Simulation summary

1. Cs2K2ZnSb2 (space group R-3m): DFT (PBEsol) mean electron mass 0.25 electron masses
2. Ti₂Ta₅Hf (space group I4/mmm): hybrid DFT (HSE06) calculated band gap 0.0 eV